formula & case & functional & remark & result \\
\hline
amorphous mixed oxide of indium, gallium and zinc in the atomic proportions 1:4:1 & O atom (neighbours Ga at 1.82 Å (which has 4 O), Ga at 1.88 Å (4 O), Zn at 1.99 Å (4 O); H at 2.27 Å; 2.27 Å from the defect) at interstitial H (charge -1; as H on metal; nearest metals Ga at 1.6 Å, Ga at 1.7 Å, Ga at 2.9 Å, Ga at 3.1 Å and Ga at 3.2 Å) & r2SCAN meta-GGA & not checked against measurements; a learned potential made the glass; usually not the lowest form at this charge; without the cell's charged background, about 0.2 eV higher per unit of positive charge; with the core hole its sign may differ & initial-state ΔBE(O 1s) vs. the O mean in the defect-free film -0.61 eV; initial-state oxygen 1s core-electron binding energy minus that of the same atom without the defect -1.12 eV \\
α-cristobalite SiO2(101) with 2.4 OSiMe3 and 2.4 OH per nm² & O atom (in O4Ru; bonded to Ru, and to Si of the surface) of reacted RuO4 (turned into CH3O4Ru (with CH3 from the slab, on Si)), coverage 0.61 per nm² & r2SCAN+rVV10 & one of several forms of this termination; other products may be lower & r(O-Ru) 1.87 angstrom; O–Si(surf) bond length 1.66 angstrom; vertical distance above the highest heavy atom of the adsorbate-free surface -1.1 angstrom \\
gas-phase reaction B(NMe2)(OH)2 → B(NMe2)(OH) + OH & - & a collision-limit estimate on ωB97M-V//PBE0-D3(BJ) & not checked against measurements & log₁₀ of the upper-bound high-pressure-limit rate coefficient in s⁻¹ at 200 °C -47.9; log₁₀ of the upper-bound high-pressure-limit rate coefficient in s⁻¹ at 300 °C -36.3; log₁₀ of the upper-bound high-pressure-limit rate coefficient in s⁻¹ at 400 °C -28.1 \\
S + Re system (two neutral atoms in free space) & most stable electronic state found, E = 0 for the dissociated atoms & scalar-relativistic Hartree-Fock & not checked against measurements; lacks spin-orbit coupling, which matters here & V(r = 1.6 Å) 7.511 eV; V(r = 1.8 Å) 1.154 eV; V(r = 2 Å) -1.148 eV \\